Calculations on a surface Al atom (bonded to 4 O, and to N of the adsorbate; 1.6 Å below the adsorbate-free surface's top heavy atom) beside intact adsorbed aniline on hydroxylated α-Al2O3(0001), with 5.1 terminal OH and 5.1 bridging OH per nm² (coverage 0.73 per nm²) with PBEsol ΔSCF on r2SCAN+rVV10 geometries (remark: at best metastable, as a reacted form is lower; a bond of the surface opens) yield a core-level Al 2p3/2 binding-energy shift (relative to the substrate's own line) of 0.56 eV.